formula	symmetry	case	method	remark	result
trigonal Sc₃As₂Se	P3̄m1	+1.5% uniaxial deformation along [112̄0]	r2SCAN meta-GGA	-	N(E) within ~0.2 eV of EF 0.286 states/eV per atom; strain-induced change in total energy 1.864 meV per atom; uniaxial stress σ (positive in tension) 2.022 GPa
Nb6NiAu	Pm-3	-	DFT-LDA	-	N(E) within ~0.2 eV of EF 1.328 states/eV per atom
Ni2Ge	P-62m	-	TPSS	-	N(E) within ~0.2 eV of EF 0.358 states/eV per atom
tetragonal Hf₂Sn	I4/mmm	(001) biaxial strain, ε∥ = +3%, ε⊥ = 0	r²SCAN+SOC	doubtful: the average over energy may be far from the value at the Fermi level itself, and can even change the other way	N(E) within ~0.2 eV of EF 0.497 states/eV per atom